crystal, system, method, remark, result
diffusion of the Mo self-interstitial along the coincidence interface of tetragonal MoSi2(110) with Ru(0001), "commensurate 7:19 supercell, rotated 4.2°, with Ru strained 1.6%/1.3%", r2SCAN meta-GGA, "this method missed its lab check; an idealized interface; metastable, as the host can rebuild around the defect; the defect's lowest form includes an antisite, and might come apart", defect formation energy at the boundary minus that of the same defect in bulk MoSi2 -3.67 eV
a Ga vacancy near the interface of SiO2 on the polar faces of GaN, "3.3 Å into the GaN from interface 1, the Ga face, (0001), of GaN against SiO2, at a site bonded to 4 N", TASK, one site in one model; the defect moves or rebonds away from this site; a broken-symmetry spin state; the same calculation in HSE06 missed its lab check, U_eff (q = +2) -0.71 eV; U_eff (q = +1) -0.18 eV
H-Si(110) surface with each top Si atom singly terminated, "etch step (*Si)(*SiH)SiBr2 + HBr(g) → (*SiH)SiBr3 + *SiH (HBr breaking the Si-Si back bond; once the site has reacted with 1 HBr), A_cell = 1.25 nm²", transition-state theory on rev-vdW-DF2//r²SCAN+rVV10, r2SCAN+rVV10 missed its lab check on barriers; a lower path may exist, log10 of the reaction rate per free site in s⁻¹ from the gas phase at 1 Torr and 25 °C -21.3; log10 of the reaction rate per free site in s⁻¹ from the gas phase at 1 Torr and 250 °C -11.1; log10 of the reaction rate per free site in s⁻¹ from the gas phase at 1 Torr and 600 °C -5.6; common logarithm of the rate coefficient in s⁻¹ for crossing the barrier from the adsorbed state at 25 °C -16.1; common logarithm of the rate coefficient in s⁻¹ for crossing the barrier from the adsorbed state at 250 °C -4.2; common logarithm of the rate coefficient in s⁻¹ for crossing the barrier from the adsorbed state at 600 °C 2.2
bilayer of HfSSe (Se-Hf-S from the bottom) on GaSe with its upper layer shifted 7/12 of the cell's long diagonal from AbbA AbC stacking, "notation read upward, anions as capital letters, coherently strained to a shared lattice, AbbA-BcA at 1/3", r²SCAN+rVV10, not checked against measurements, stacking energy relative to AbbA BcA 16.14 meV per unit cell; interlayer distance between facing atomic planes 3.326 Å; electrostatic potential difference (vacuum above minus vacuum below) 65.2 mV